Within r2SCAN+rVV10, the etch step CF3I(g) → CF3 (on 2 Mg and 1 O) + I (on 2 Mg), with the surface's Mg-O parted (CF3I breaking its C-I bond) on bare (100)-oriented MgO substrate (1.41 nm² cell) (remark: charges from the smooth valence density) is found to have a total Bader charge of the gas-derived atoms at the transition state of -0.45 e and an overall Bader (AIM) charge on the atoms of gas-phase origin with the products adsorbed on the surface of -0.37 e.